Computed values

An In atom (bonded to 6 O; 2.65 Å from the defect) at interstitial H (charge -1; as a hydroxyl; nearest metals Zn at 2.6 Å, In at 2.7 Å, In at 2.7 Å, In at 2.7 Å and In at 2.9 Å) in a-InGaZnO<sub>4</sub> (cooling rate 270 K/ps) was studied in HSE06 on r²SCAN geometries (remark: such values missed their lab check, which had only other elements; a learned potential made the glass; it may ionize in a larger cell; metals trap two of the electrons, and in HSE06 such forms are almost never as stable as charge +1), where its C_Q (e²qQ/h) of ¹¹⁵In equals -162 MHz.